| formula | symmetry | method | volume per atom [Å³ per atom] |
|---|---|---|---|
| In2PdTi3 | P4/mmm, #123 | r²SCAN | 18.0 |